Simulation summary

r²SCAN gives distorted perovskite HfCaS3 (at a temperature of 600 K) a median free path ℓ of the phonons that carry heat of 15 nm, a median heat-carrier speed of 2.4 km s⁻¹ and a median relaxation time τ of the heat carriers of 4.9 ps.

r²SCAN gives hexagonal Nb4CaO11 in P6322, #182 a highest polar LO phonon frequency of 883 cm^-1.

HSE06 + spin-orbit coupling gives holes in Y2Ge2O7 in C2/m a Seebeck coefficient at room temperature and a carrier concentration of 1e+18 cm⁻³ of 693 μV K⁻¹, a Seebeck coefficient at room temperature and a carrier concentration of 1e+19 cm⁻³ of 495 μV K⁻¹, a Seebeck coefficient at room temperature and a carrier concentration of 1e+20 cm⁻³ of 301 μV K⁻¹ and a Seebeck coefficient at room temperature and a carrier concentration of 1e+21 cm⁻³ of 134 μV K⁻¹.

r²SCAN gives orthorhombic Nb2B3 in Cmcm, #63 a superconducting Tc (mu* = 0.10) of 1.8 K and a superconducting Tc (mu* = 0.16) of 0.28 K.